Simulation summary

Sc2AlF9 (space group P-3m1) by DFT (r2SCAN) → ρ 2.72 g/cm³, E_compound − E_competing phases 6 meV per atom, energy of cohesion 5.75 eV atom⁻¹